DFT results

A surface Mo atom (bonded to 10 Mo, and to N and Hf of the adsorbate; 0.2 Å above the adsorbate-free surface's top heavy atom) beside the adsorbed product of the step Hf(NMe2)4 → Hf(NMe2)3* + NMe2* on bare Mo(110) slab (adsorbed at an areal density of 0.89/nm²) was studied in r2SCAN ΔSCF on r2SCAN+rVV10 geometries (remark: its lab check passed, but had no case like this; the product may have lower forms), where its core-level Mo 3d5/2 binding energy (from the Fermi level, calibrated to one measured line) equals 227.86 eV, its core-level Mo 3d5/2 binding-energy shift (relative to the substrate's own line) equals -0.04 eV, its initial-state part of the Mo 3d5/2 shift (relative to the substrate's own line) equals 0.07 eV and its final-state (screening) part of the Mo 3d5/2 shift (relative to the substrate's own line) equals -0.11 eV.
A surface Rh atom (bonded to H and 9 Rh, and to As of the adsorbate; 0.1 Å above the adsorbate-free surface's top heavy atom; one of 3 alike) beside reacted AsH3 (split into As (on Rh) and 3 × H (on Rh)) on bare Rh(111) slab (adsorbed at an areal density of 1.01/nm²) was studied in RPBE ΔSCF on r2SCAN+rVV10 geometries (remark: its lab check passed, but had no case like this; other products may be lower), where its core-level Rh 3d5/2 binding energy (from the Fermi level, calibrated to one measured line) equals 307.05 eV and its core-level Rh 3d5/2 binding-energy shift (relative to the substrate's own line) equals -0.17 eV.
Within optB88-vdW//rev-vdW-DF2, the reaction AlCpI2* → AlI2* + (Cp)* on Al/Co-terminated CoAl(110) (remark: the same calculation in rev-vdW-DF2 missed its lab check; the barrier may be far too high, as the path may not begin at the reactant's lowest pose; only an estimate, as no saddle converged) is found to have an energy of the transition state relative to the gas-phase reactant of -3.21 eV.
Within ωB97X-D3(BJ), gaseous Sb(NMe2)⁻ (doublet, anion of: (dimethylamido)antimony) is found to have a Sb-N distance of 2.074 Å.
An interstitial Ti atom in 4H-silicon carbide (4H polytype, charge +3, spin 1/2, about Cs symmetry, nucleus: C with 4 Si at 1.91 to 2.13 Å and 1 Ti at 1.96 Å, 1.96 Å from the atom with the most spin) was studied in r2SCAN on HSE06 geometries (remark: a mean over unlike nuclei or directions; in a test radical the isotropic part was over 25% off the all-electron value), where its isotropic ¹³C hyperfine coupling a equals -2.60 MHz and its axial ¹³C hyperfine coupling b (A∥ = a + 2b) equals -2.26 MHz.
Within PBEsol ΔSCF on r2SCAN+rVV10 geometries, an N atom (in C8H12HfNO2; bonded to 2 C and Hf) of the adsorbed product of the step O-Hf(C5H5)(NMe2)2* + HCOOH → O-Hf(C5H5)(NMe2)(O2CH)* + HNMe2 (earlier: HfCp(NMe2)3 binds at O-H and loses NMe2 as HNMe2) on α-cristobalite SiO₂ (101) with silanol number α_OH = 4.9 nm⁻² (single silanols) (adsorbed at an areal density of 0.61/nm²) (remark: not checked against measurements; the product may have lower forms) is found to have a core-level N 1s binding-energy shift (relative to N bonded to 2 C and Hf in gaseous HfCp(NMe2)3) of 0.16 eV.
Within rev-vdW-DF2, the reaction Ru(CH3)Cl3* → RuCl3* + CH3* on Ru(0001) (remark: this method missed its lab check; further bonds break past the saddle) is found to have an activation barrier from the adsorbed reactant of 0.46 eV.
Within r2SCAN+rVV10, Hf₀.₅Zr₀.₅O₂:Sc (Pca2₁, 6.25% cation-site substitution, 1.56% of O sites vacant for charge balance) (epitaxial constraint: polar phase (111), biaxial strain +1%, orientation of lowest energy for this phase, 1 SQS, Hf₁₅Zr₁₅Sc₂O₆₃) is found to have a mean Bader charge of Sc of 2.12 e, a mean Bader charge of Hf of 2.73 e, a mean Bader charge of Zr of 2.69 e and a mean Bader charge of O of -1.36 e.
the Σ5 (310)[001] symmetric tilt grain boundary in diamond-cubic Si was studied in GGA-PBEsol (remark: from thin grains and few k-points, so it can be tenths of an eV off), where its calculated band gap equals 0.85 eV.
gaseous Mo(NH2)4⁻ (doublet, anion of: tetraamidomolybdenum) was studied in B2GP-PLYP-D3(BJ)//ωB97X-D3(BJ) (remark: a ground state's spin is unsure), where its electronic energy of the quartet relative to the doublet equals 0.17 eV.
Within HSE06-D3//r2SCAN+rVV10, HBr adsorbed on fluorinated α-Al2O3(0001), with 15.3 bridging F per nm² (coverage 0.73 per nm², intact) (remark: not checked against measurements) is found to have an adsorption energy (negative if bound) of -0.21 eV.
Within HSE, Mg replacing Ga paired with a vacant Ga site in wurtzite gallium(III) nitride [P6₃mc, No. 186] (charge -1, spin 3/2, about C1 symmetry, nucleus: N with 3 Ga at 1.93 to 1.94 Å, 3.6 Å from the atom with the most spin) is found to have an isotropic ¹⁴N hyperfine coupling a of 12.0 MHz, an axial ¹⁴N hyperfine coupling b (A∥ = a + 2b) of 12.5 MHz, a quadrupole coupling eQVzz/h of ¹⁴N of 4.06 MHz, a field-gradient asymmetry η of 0.04, a net spin on the atom (in its Voronoi cell) of 0.828 electrons and a net s spin on the atom (in its PAW sphere) of 0.023 electrons.
Within DFT-LDA, wurtzite Al0.75Sc0.25N with Si on 6.25% of the cation sites and compensating vacancies on 2.08% of the cation sites ((0001) film at +1% biaxial strain, one quasi-random Al32Sc12Si3N48 cell) (remark: not checked against measurements) is found to have a static permittivity perpendicular to c (at fixed strain) of 9.75 and a static permittivity along c (at fixed strain) of 13.63.
Within transition-state theory on HSE06-D3(BJ)//r2SCAN+rVV10, the reaction Ge-H* + BCl3 → Ge-BCl2* + HCl on Ge(100)-(2×1):H with one H per dimer atom (cell footprint 1.28 nm², gas pressure set to 10 Pa) (remark: r2SCAN+rVV10 missed its lab check on sticking probabilities; with estimated vibrations) is found to have a log10 of the net rate per site in s⁻¹, ignoring competing reactions (150 °C) of -11.8, a log10 of the net rate per site in s⁻¹, ignoring competing reactions (250 °C) of -9.5, a log10 of the net rate per site in s⁻¹, ignoring competing reactions (350 °C) of -7.9 and a log10 of the net rate per site in s⁻¹, ignoring competing reactions (450 °C) of -6.7.
Within B2GP-PLYP-D3(BJ)//ωB97X-D3(BJ), gaseous Mo(NtBu)2(OH) (name: bis(tert-butylimido)(hydroxo)molybdenum) (remark: not checked against measurements) is found to have a vertical ionization energy of 7.19 eV, an adiabatic ionization energy of 6.63 eV, a vertical electron affinity of 1.09 eV and an adiabatic electron affinity of 1.31 eV.
Within r²SCAN, an In atom (with a share of the trapped electrons; neighbours O at 2.08, 2.09 and 2.20 Å; nearest metal In at 2.75 Å; 2.76 Å from the defect) at interstitial H (charge -1; as a hydroxyl; nearest metals Zn at 2.4 Å, Ga at 2.4 Å, Zn at 2.5 Å, In at 2.7 Å and In at 2.8 Å) in a-InGaZnO₄ (remark: such values missed their lab check, which had only other elements; a learned potential made the glass; metals trap two of the electrons, and in HSE06 such forms are almost never as stable as charge +1; the sign means little, as η is near 1) is found to have a quadrupole coupling C_Q of ¹¹⁵In of 307 MHz and a field-gradient asymmetry η of 0.87.
Within HSE06 (partly with r2SCAN force constants) + T-matrix and Boltzmann transport, P replacing Ga in ZB gallium(III) arsenide (charge q = 0, n_def = 1×10²⁰ cm⁻³) (remark: the same calculation in r2SCAN missed its lab check; from a small supercell, whose images affect the defect strongly; the force constants are rough) is found to have a lattice thermal conductivity at 300 K (with only the defect's mass change) of 41.1 W/(m K) and a lattice thermal conductivity at 300 K (with only the defect's force-constant change) of 16.9 W/(m K).
SiI* + * → I* + Si* on Si-terminated tetragonal MoSi₂(112), with * a surface site was studied in r2SCAN+rVV10//rev-vdW-DF2 (remark: not checked against measurements; the surface itself rearranges), where its reaction energy (each species adsorbed separately) equals -0.53 eV.
The ligand transfer F* + BCl3 → Cl* + BFCl2, which hands Cl to a top Hf atom (originally bonded to 5 F and 3 O; already with 1 Cl in place of as many F) on F-covered monoclinic HfO₂(-111), 18.3 F atoms/nm² (in-plane supercell area: 1.31 nm2) was studied in transition-state theory on rev-vdW-DF2//r2SCAN+rVV10 (remark: r2SCAN+rVV10 missed its lab check on barriers; a lower path may exist; a surface atom is also pulled from its site; the starting surface has a lower form; the surface is metastable, as it has a lower form), where its log10 of the rate of crossing the barrier in s⁻¹ (from the gas at 1 Torr, per free site, 150 °C) equals -5.9, its log10 of the rate of crossing the barrier in s⁻¹ (from the gas at 1 Torr, per free site, 250 °C) equals -4.6, its log10 of the rate of crossing the barrier in s⁻¹ (from the gas at 1 Torr, per free site, 350 °C) equals -3.6, its log10 of the rate constant of crossing the barrier in s⁻¹ (from the adsorbed state, 150 °C) equals 1.7, its log10 of the rate constant of crossing the barrier in s⁻¹ (from the adsorbed state, 250 °C) equals 3.6 and its log10 of the rate constant of crossing the barrier in s⁻¹ (from the adsorbed state, 350 °C) equals 4.8.
Within RPBE, a single Si self-diffusion hop by the vacancy mechanism in NbSi₂ (niobium disilicide) [P6₂22, No. 180] (hop length 2.64 Å, hop vector (0.32, 0.63, 0) in units of the lattice vectors a, b, c) (remark: not checked against measurements) is found to have an energy barrier of 0.64 eV.
An O atom (bonded to 1 In and 2 Ga; to 2 In and 2 Ga without the defect; 2.29 Å from the defect) at an O vacancy (charge 0; the missing O was bonded to 1 In and 2 Ga; nearest metals Ga at 1.6 Å, In at 1.6 Å, Ga at 2.7 Å, Ga at 3.0 Å and In at 3.2 Å) in amorphous InGaO_x (In/Ga = 1/1) was studied in HSE06 on r2SCAN geometries (remark: such values missed their lab check; a learned potential made the glass; the sign means little, as η is near 1), where its quadrupole coupling C_Q of ¹⁷O equals -3.56 MHz.
Within HSE, Si_N defect in a freestanding h-BN monolayer (remark: such sites, shapes and spins missed their lab check) is found to have a net spin moment (charge +1) of 0.0 μB, a distance from the Si atom to its nearest neighbour, B (charge +1) of 2.00 Å, a Bader charge of the Si atom (charge +1) of 0.86 e, a net spin moment (charge 0) of 1 μB, a distance from the Si atom to its nearest neighbour, B (charge 0) of 1.95 Å and a Bader charge of the Si atom (charge 0) of 1.68 e.
the aqueous conversion of [ZnF(OH)(H2O)3] (trigonal bipyramidal, singlet) to [ZnF(OH)(H2O)4] (octahedral, singlet) (mass-balanced with liquid-phase water) was studied in ωB97M-V/SMD//B3LYP-D4 with no outer waters (remark: not checked against measurements), where its standard Gibbs energy change at 25 °C equals 12.6 kJ/mol.
Within r2SCAN+rVV10, one Mg atom on free-standing monolayer 1T-HfSe2 with one Se vacancy in the upper face (where it lands from above, in a periodic sheet of 47 atoms) (remark: the spin state depends on the k-mesh) is found to have a highest filled level relative to the vacuum (on the atom's side) of -4.66 eV and a lowest empty level relative to the vacuum (on the atom's side) of -4.59 eV.